Crystal; Symmetry; Method; VBM offset between the two spin channels [eV]; Energy separation between the spin-up and spin-down conduction band minima [eV]
CrHgF6; P-1; r2SCAN+U; 0.82; 1.37
UCe3K3S8; R-3m; r2SCAN+rVV10; 2.14; 0.77
Mo4InS8; F-43m; DFT-r2SCAN; 0.05; 0.79
PuNI; P4/nmm; r2SCAN+rVV10; 1.13; 1.28
Nb2GdO6; P-1; DFT-r2SCAN; 4.10; 0.12
Ag9O2F14; P1; r2SCAN+rVV10; 0.04; 0.07
sodium hexafluoronickelate(III) (Na3NiF6); P21/c; r2SCAN+U; 0.88; 1.49
neptunyl fluoride (NpO2F2); R-3m; r2SCAN+rVV10; 1.33; 0.50